First-principles data

## adsorbate layer of SiH on CoSi2(111) with Si termination, 1.12 nm² cell
RPBE//rev-vdW-DF2 results
remark: not checked against measurements
average formation energy per adsorbed species at 10.8 per square nanometre, relative to SiH4 and H2 in the gas phase: -0.15 eV
average formation energy per adsorbed species at 13.5 per square nanometre, relative to SiH4 and H2 in the gas phase: 0.14 eV

## LaF3 (0001) surface, reaction La(NH3)* + NH3(g) → La(NH3)2* at a top La atom (originally bonded to 9 F), 1.33 nm² cell
ωB97M-V//r2SCAN+rVV10 results
remark: not checked against measurements; a state may be metastable
reaction energy of the ligand's uptake: -0.16 eV

## SiH2F/RhSi(011) (MnP-type, Si-terminated, axes b < a < c)
rev-vdW-DF2 results
remark: some starts fell apart, so it may be short-lived
d_min(Si–Rh), adsorbate Si to surface Rh: 2.35 Å
d_min(H–Rh), adsorbate H to surface Rh: 1.77 Å
internal F-Si bond length of the adsorbate: 1.62 Å
longest intra-adsorbate Si-H bond length: 1.67 Å

## cyclo[C(CHCH)CCHCHCHCH]* + * → cyclo[C(CCH)CCHCHCHCH]* + H* over Ru(10-15)
rev-vdW-DF2 results
remark: this method missed its lab check
activation energy from the adsorbed reactant: 0.25 eV

## amorphous MoO3, OH coverage 4.1 nm⁻² (native MoOx model), bis(ethylcyclopentadienyl)ruthenium adsorbed, 1.46 nm² cell
r2SCAN+rVV10 results
remark: an electron probably moves on adsorption; its electronic state is in doubt; one patch of a glass that a learned potential made; the adsorbed molecule is an ion
dipole moment change per cell upon adsorption (positive end outward = positive): 1.24 e Å
zero-point energy correction to the adsorption energy: 0.03 eV
adsorption entropy ΔS_ads at 250 °C and 1 bar, harmonic approximation: -168 J/(mol K)

## nickel monoaluminide (NiAl) [Pm-3m, No. 221], Br at an interstitial site, under 1 bar of Br2, if no compound forms
r2SCAN results
remark: not checked against measurements; the small cell strains the interstitial, raising its energy
log10 of the bromine solubility (atoms per host atom) at 100 °C: -110.5
log10 of the bromine solubility (atoms per host atom) at 400 °C: -63.1
log10 of the bromine solubility (atoms per host atom) at 800 °C: -41.1

## melt-quenched amorphous InGaZnO4 (quench rate 270 K/ps), O atom (bonded to 1 In and 2 Ga at 1.84 to 2.14 Å), defect-free, quenched sample 7
r2SCAN results
remark: such values missed their lab check; a learned potential made the glass
electric quadrupole coupling constant C_Q of the O-17 nucleus: 5.69 MHz
electric field gradient asymmetry parameter: 0.22

## WOF4(ads) → WF4(ads) + O(ads) on Si-terminated tetragonal WSi2(112)
harmonic transition-state theory on RPBE//rev-vdW-DF2 results
remark: the surface itself rearranges; a lower path, on which other bonds change too, may exist; only an estimate, as no saddle converged
log10 of the reverse reaction rate per site in s⁻¹ at unit coverages and 300 °C: -4.6

## reaction Si(SiH3)(OH)F-SiH3 + HF (Si-Si cleavage, aqueous, Si cluster model), 3 further explicit waters, etchant at 1 mol/L, associative path
DLPNO-CCSD(T)/CBS//B3LYP-D4 plus ωB97M-V/SMD solvation results
remark: this method missed its lab check
Gibbs energy of activation at 25 °C taken as the largest increase from the reactants or any preceding minimum: 89.5 kJ mol⁻¹
base-10 logarithm of the per-bond Eyring rate in s⁻¹ at 25 °C and an etchant concentration of 1 mol L⁻¹: -2.9

## amorphous Si3N4 with 4.3 NH2 and 4.3 NH per 100 Å² of surface, reaction [C8H17O3P]H* + MoCl5 → [C8H17O3P]MoCl4* + HCl at a full inhibitor layer of octylphosphonic acid (bound by OctPO3H2 + NH2* → PC8H18O3* + NH3; 4.3 per nm²), 1.16 nm² cell, gas at 10 Pa
transition-state theory on HSE06-D3(BJ)//r2SCAN+rVV10 results
remark: not checked against measurements; a chelated product may be lower; from a constrained structure, not a true saddle; its edge-sharing tetrahedra may be unusually reactive; one patch of a glass that a learned potential made; the products lie above the transition state; the slab has a lower form; with estimated vibrations
log10 of the net rate per site in s⁻¹ at 250 °C, ignoring competing reactions: -17.6
log10 of the net rate per site in s⁻¹ at 400 °C, ignoring competing reactions: -14.2
log10 of the net rate per site in s⁻¹ at 550 °C, ignoring competing reactions: -11.9

## gaseous GaF2(NCMe), name: (acetonitrile)difluorogallium
ωB97M-V//ωB97X-D3(BJ) results
remark: not checked against measurements
adiabatic ionization potential: 6.74 eV

## interstitial H in non-crystalline Ga-Zn oxide of metal ratio Ga:Zn = 1:2, mean over sites
HISS results
remark: a learned potential made the glass; not checked against measurements
Em,min for one proton hop to another O, q = +1: 0.69 eV

## clean (100)-oriented TiN surface, isopropanol adsorbed, 1.16 nm² cell
optB88-vdW//r2SCAN+rVV10 results
remark: not checked against measurements; its electronic state is in doubt
adsorption energy for molecular (undissociated) adsorption, negative if favorable: -0.92 eV

## isolated system of one neutral boron atom and one neutral gallium atom, lowest electronic state found, relative to the separate atoms
scalar-relativistic LDA results
remark: not checked against measurements
interaction energy ΔE_int at 0.8 Å: 65.60 eV
interaction energy ΔE_int at 0.9 Å: 41.64 eV
interaction energy ΔE_int at 1 Å: 26.81 eV
interaction energy ΔE_int at 1.1 Å: 17.12 eV
interaction energy ΔE_int at 1.2 Å: 10.25 eV
interaction energy ΔE_int at 1.3 Å: 5.527 eV

## MoCl3 [C2/c]
rev-vdW-DF2 results
remark: open d shells are described poorly without a U; only collinear orders in a small cell were searched
total magnetic moment per formula unit: 0.00 μ_B
maximum on-site magnetic moment: 1.21 μ_B

## anatase-TiO2 (101) surface without adsorbates, reaction MoO2Cl* → MoO2* + Cl* (further dissociation; following MoO2Cl2 → MoO2Cl* + Cl*; the grafted Mo is bonded to two O of the surface), 1.16 nm² cell
r2SCAN+rVV10 results
remark: not checked against measurements
ΔE_rxn: 0.00 eV
reaction energy into the product at the optimal site identified: -0.21 eV

## gas-phase dissociation SiMe(NH2)3⁺ → Si(NH2)3⁺ + CH3
ωB97M-V//ωB97X-D3(BJ) results
remark: not checked against measurements
dissociation energy at 0 K: 0.84 eV

## a rearranged form of amorphous SiO2 with F, after adsorbing 1.4 HF per nm², 1.45 nm² cell
r2SCAN+rVV10 results
remark: a rebuilt layer, which a real surface needn't reach; one patch of a glass that a learned potential made
valence band maximum of the slab's upper half relative to vacuum: -9.05 eV
lowest unoccupied eigenvalue of the upper half of the slab, aligned to the vacuum level: -2.39 eV

## surface-hydroxylated m-HfO2(-111) (2.3 OH_t and 2.3 OH_br per nm²), N atom (bonded to 2 C and Si; accepting an H bond from O) of intact adsorbed SiH3(NiPr2), coverage 0.76 per nm²
r2SCAN ΔSCF on r2SCAN+rVV10 geometries results
remark: not checked against measurements
N 1s BE shift from the gas-phase SiH3(NiPr2) value for N with bonds to 2 C and Si: -0.67 eV
initial-state part of the N 1s shift (relative to N bonded to 2 C and Si in gaseous SiH3(NiPr2)): 0.54 eV
final-state (screening) part of the N 1s shift (relative to N bonded to 2 C and Si in gaseous SiH3(NiPr2)): -1.21 eV

## amorphous 2:2:1 indium-gallium-zinc oxide, O atom (bonded to 1 In, 1 Ga and 1 Zn; 3.04 Å from the defect) at interstitial H (charge +1; as a hydroxyl; nearest metals Zn at 2.4 Å, In at 2.6 Å, In at 2.7 Å, Zn at 2.8 Å and Ga at 2.9 Å)
r2SCAN results
remark: such values missed their lab check; a learned potential made the glass
electric quadrupole coupling constant C_Q of the O-17 nucleus: 5.53 MHz
electric field gradient asymmetry parameter: 0.32

## 4H-silicon carbide, Si monovacancy neighboring a C monovacancy, 4H polytype, charge -1, spin 1/2, on the quasi-cubic site of C and the quasi-cubic site of Si, about Cs symmetry, nucleus: C with 4 Si at 1.88 to 1.90 Å, 2.93 Å from the atom with the most spin, mean of 2 alike
HSE06 results
A(¹³C) principal value (smallest in magnitude): 10.2 MHz
¹³C hyperfine tensor eigenvalue with the second-largest absolute value: 10.3 MHz
¹³C hyperfine principal value Azz (largest in magnitude): 23.3 MHz
core spin-polarisation contribution to the ¹³C Fermi contact term: -4.40 MHz

## the gas-phase dissociative electron attachment e⁻ + CFClBrI → CFClI⁻ + Br
PBE0-D3(BJ)//ωB97X-D3(BJ) results
remark: not checked against measurements
thermochemical onset at 0 K: 0.25 eV

## SiCH2CHCH2_ad → CH2CHCH2_ad + Si_ad on Si-terminated NiSi2 (111)
optB88-vdW//rev-vdW-DF2 results
remark: not checked against measurements
ΔE of reaction with adsorbates at infinite separation: -0.11 eV

## gas-phase dissociative ionization e⁻ + AlH(OiPr) → AlH⁺ + OiPr + 2 e⁻
PBE0-D3(BJ)//ωB97X-D3(BJ) results
remark: not checked against measurements
thermochemical onset at 0 K: 11.59 eV